Calculated properties

Ag2AuPt3 [P-3m1]
functional: r²SCAN
principal EFG component Vzz at the Au site: -2.20 ×10²¹ V/m²
η of the EFG at Au: 0.00
magnitude of CQ(Au): 29.2 MHz
highest NQR transition frequency for Au: 14.6 MHz

IrTe2Y6 [P-62m]
functional: r²SCAN+rVV10
principal EFG component Vzz at the Ir site: 25.1 ×10²¹ V/m²
η of the EFG at Ir: 0.00
magnitude of CQ(Ir): 496 MHz
highest NQR transition frequency for Ir: 248 MHz

Au2BaPt3 [P6/mmm]
functional: r²SCAN
principal EFG component Vzz at the Au site: -32.2 ×10²¹ V/m²
η of the EFG at Au: 0.00
magnitude of CQ(Au): 425 MHz
highest NQR transition frequency for Au: 213 MHz

CuFe2Ir [Cmmm]
functional: r²SCAN
principal EFG component Vzz at the Ir site: -10.1 ×10²¹ V/m²
η of the EFG at Ir: 0.03
magnitude of CQ(Ir): 200 MHz
highest NQR transition frequency for Ir: 99.8 MHz

Ba2Ag4AuGa3 [P-4m2]
functional: r²SCAN
principal EFG component Vzz at the Au site: 16.0 ×10²¹ V/m²
η of the EFG at Au: 0.00

AgIrO6Pb2 [R3]
functional: r²SCAN
principal EFG component Vzz at the Ir site: -3.85 ×10²¹ V/m²
η of the EFG at Ir: 0.00
magnitude of CQ(Ir): 76.0 MHz
highest NQR transition frequency for Ir: 38.0 MHz

LaOs4B4 [P42/n]
functional: r²SCAN
principal EFG component Vzz at the Os site: 16.3 ×10²¹ V/m²
η of the EFG at Os: 0.86

GdGePt [Pnma]
functional: r²SCAN
principal EFG component Vzz at the Pt site: 15.2 ×10²¹ V/m²
η of the EFG at Pt: 0.35

IrO3 [R-3c]
functional: r²SCAN
principal EFG component Vzz at the Ir site: 12.3 ×10²¹ V/m²
η of the EFG at Ir: 0.00
magnitude of CQ(Ir): 242 MHz
highest NQR transition frequency for Ir: 121 MHz

Ga4Pt2Sc3 [C2/m]
functional: r²SCAN
principal EFG component Vzz at the Pt site: 16.0 ×10²¹ V/m²
η of the EFG at Pt: 0.35

AuS4Ta2 [Imm2]
functional: r²SCAN
principal EFG component Vzz at the Au site: -45.1 ×10²¹ V/m²
η of the EFG at Au: 0.10
magnitude of CQ(Au): 597 MHz
highest NQR transition frequency for Au: 299 MHz

AgAuPd2 [I4/mmm]
functional: r²SCAN
principal EFG component Vzz at the Au site: -4.13 ×10²¹ V/m²
η of the EFG at Au: 0.00
magnitude of CQ(Au): 54.6 MHz
highest NQR transition frequency for Au: 27.3 MHz

CaIr2Si2 [I4/mmm]
functional: r²SCAN
principal EFG component Vzz at the Ir site: 4.47 ×10²¹ V/m²
η of the EFG at Ir: 0.00

AuCuPd [I4mm]
functional: r²SCAN
principal EFG component Vzz at the Au site: -0.70 ×10²¹ V/m²
η of the EFG at Au: 0.00
magnitude of CQ(Au): 9.28 MHz
highest NQR transition frequency for Au: 4.64 MHz

CrMoPtRu [Pmmm]
functional: r²SCAN
principal EFG component Vzz at the Pt site: -8.15 ×10²¹ V/m²
η of the EFG at Pt: 0.06

AuCo6P4 [P-6m2]
functional: r²SCAN
principal EFG component Vzz at the Au site: 5.54 ×10²¹ V/m²
η of the EFG at Au: 0.02
magnitude of CQ(Au): 73.3 MHz
highest NQR transition frequency for Au: 36.6 MHz

AuPdRhV [P4mm]
functional: r²SCAN
principal EFG component Vzz at the Au site: 4.66 ×10²¹ V/m²
η of the EFG at Au: 0.00

AuGaTe2 [Pna21]
functional: r²SCAN+rVV10
principal EFG component Vzz at the Au site: -7.13 ×10²¹ V/m²
η of the EFG at Au: 0.63
magnitude of CQ(Au): 94.2 MHz
highest NQR transition frequency for Au: 50.1 MHz

BiF6HgTl [P-31c]
functional: r²SCAN
principal EFG component Vzz at the Hg site: 11.4 ×10²¹ V/m²
η of the EFG at Hg: 0.00
magnitude of CQ(Hg): 107 MHz
highest NQR transition frequency for Hg: 53.5 MHz

Ir4Ta3W [Pmmm]
functional: r²SCAN
principal EFG component Vzz at the W site: 6.45 ×10²¹ V/m²
η of the EFG at W: 0.98

CaGa3Pt [Cmcm]
functional: r²SCAN
principal EFG component Vzz at the Pt site: 10.9 ×10²¹ V/m²
η of the EFG at Pt: 0.27

In3La3Pd2Pt [P-62m]
functional: r²SCAN
principal EFG component Vzz at the Pt site: 4.74 ×10²¹ V/m²
η of the EFG at Pt: 0.00

B4GdIr4 [P42/n]
functional: r²SCAN
principal EFG component Vzz at the Ir site: 11.4 ×10²¹ V/m²
η of the EFG at Ir: 0.95

CaGa2IrNi [I-4m2]
functional: r²SCAN
principal EFG component Vzz at the Ir site: 2.80 ×10²¹ V/m²
η of the EFG at Ir: 0.00
magnitude of CQ(Ir): 55.3 MHz
highest NQR transition frequency for Ir: 27.7 MHz